DFT (PBEsol) run on K3NbO2S2 (space group Fmm2), (110) surface, 17.2 Å film finished: electron affinity χ = 2.55 eV
r2SCAN+rVV10 run on CoC4N2H8O4 (space group C2/m, #12), freestanding sheet, 2 layers thick finished: electron affinity χ = 3.53 eV
r2SCAN meta-GGA run on (0 0 1) SrHN surface (space group Cmcm, #63), 13.6 Å thick film finished: electron affinity χ = 1.09 eV
HSE12s run on (0 1 0) Cu2HgGeSSe3 surface (space group Cm, #8), 12.1 Å thick film finished: electron affinity χ = 4.81 eV
r2SCAN meta-GGA run on (11-20) HgGa4P4Se surface (space group R3m, #160), 7.8 Å thick film finished: electron affinity χ = 4.00 eV
HSE12 run on (0 1 0) CsK2Cl3 surface (space group Immm, #71), 9.8 Å thick film finished: electron affinity χ = 0.84 eV
mBEEF run on Mo2SSeTe2 (space group C2/m, #12), freestanding sheet, 2 layers thick finished: electron affinity χ = 3.62 eV
vdW-DF-C09 run on (11-20) AgAuAl2O4 surface (space group P-6m2, #187), 5.8 Å thick film finished: electron affinity χ = 4.14 eV
WC run on (1 0 0) CdZn2O3 surface (space group I-4m2, #119), 9.9 Å thick film finished: electron affinity χ = 4.59 eV
HSE06 hybrid DFT run on Na2Li2SrP2 (space group R-3m), (11-20) surface, 8.8 Å film finished: electron affinity χ = 2.30 eV
HSE06 hybrid DFT run on (11-20) B2PSb surface (space group R3m, #160), 6.9 Å thick film finished: electron affinity χ = 4.47 eV
PBEsol+D3 run on (0001) Sn surface (space group P63/mmc, #194), hydrogen-terminated film, 3.8 Å thick finished: electron affinity χ = 4.12 eV